First-principles data

At the rMS-RPBEl level, Ga4NP2Bi (R3m) shows a density of electronic states g(E) within roughly 0.2 eV on either side of the Fermi level of 0.192 states/eV per atom.
According to HSE12, YZnGa (P63mc) (at 4 GPa) has a density of electronic states g(E) within roughly 0.2 eV on either side of the Fermi level of 0.093 states/eV per atom.